formula, functional, remark, segregation energy from the same defect in bulk TiN (negative if bound) [eV]
diffusion of the pair of substitutional Cu and a vacancy on Ti sites along the Σ3 (111)[1-10] symmetric tilt grain boundary in rock-salt TiN, PBEsol, not checked against measurements, 0.12